[r2SCAN] monoclinic Nb6CP2 (C2/m), vanadium-for-Nb substitution (14-fold site), 1 in 18: lattice parameter along the a axis = 10.44 angstrom, lattice constant b = 3.333 angstrom, cell parameter along the c axis = 7.792 angstrom, mean distance between the dopant and the closest atom = 2.083 angstrom, change in average atomic volume = -0.890 %
[r2SCAN+rVV10] monoclinic TlCuBiCl6 (C2), (100) facet, 10.4 Å film: ionization potential = 6.96 eV
[SOGGA] hexagonal Ru5Rh (P-6m2), (11-20) facet, 5.4 Å film: density of electronic states g(E) within roughly 0.2 eV on either side of the Fermi level = 1.468 states/eV per atom
[HSE06] monoclinic TiSnPtS6 (Cm), nanosheet, 1 layer: calculated band gap = 1.78 eV
[HSE06] orthorhombic FeVO4 (Imma), neutral vanadium vacancy, 24-atom cell, from the pure elements (remark: doubtful: it includes the strain energy of another functional's geometry): formation energy E_f = 15.42 eV
[HSE06] FeCoPd2 (I4/mmm), (100) surface, 3.7 Å film (remark: doubtful: the cells may be in different spin or electronic states, so their differences needn't come from the stated change): magnetization M = 1.58 μB per atom
[HSE06] rhombohedral La6BiO12 (R-3), F-for-O substitution (next to 1 Bi), 1 in 24: substitution energy = -4.23 eV
[HSE06] orthorhombic ordered In0.2Ga0.4Al0.4N (Imm2), neutral Ga-on-Al antisite, 30-atom cell: calculated largest E_g near the Fermi energy = 2.931 eV, calculated highest occupied to lowest unoccupied eigenvalue gap = 2.931 eV
[r2SCAN] tetragonal Ca4LaSe5 (I4/mmm), (001) facet, 14.8 Å film: density of electronic states g(E) within roughly 0.2 eV on either side of the Fermi level = 0.163 states/eV per atom
[PBEsol] monoclinic Ag2SbTe2Se (Cm), neutral Se vacancy, 36-atom cell (remark: doubtful: the average over energy may be far from the value at the Fermi level itself, and can even change the other way): density of electronic states g(E) within roughly 0.4 eV on either side of the Fermi level = 0.494 states/eV per atom
[PBEsol] monoclinic Ba2Sr8Mg (C2/m): volume = 49.5 Å^3/atom
[PBEsol] CoCu2Al (R3m): density of electronic states g(E) within roughly 0.2 eV on either side of the Fermi level = 0.689 states/eV per atom, ⟨v_F⟩ = 3.194 10⁵ m/s, spin polarisation near the Fermi level = -45.20 %, isotropic shear modulus μ (Hill approximation) = 62.66 GPa, VRH Young's modulus = 165.8 GPa, C11 = 255.5 GPa